{"compound": "HfTi2CN2", "space_group": "P3m1", "system": "on the lattice of HfZr2CN2", "method": "DFT (PBEsol)", "mean distance to the nearest neighbour [Å]": 2.262, "mean distance from the Ti site to its 6 nearest neighbours [Å]": 2.271}
{"compound": "Zr6CoGa2", "space_group": "P-62m", "method": "revPBE", "remark": "doubtful: it includes the strain energy of another functional's geometry", "formation energy [eV per atom]": -0.40}
{"compound": "NaLaSn2O6", "space_group": "Fm-3m", "method": "DFT (PBEsol)", "volume [Å³ per atom]": 13.5}
{"compound": "hexagonal iron selenide FeSe", "space_group": "P6₃/mmc, No. 194", "method": "rev-vdW-DF2", "net magnetic moment [μB per atom]": 0.98}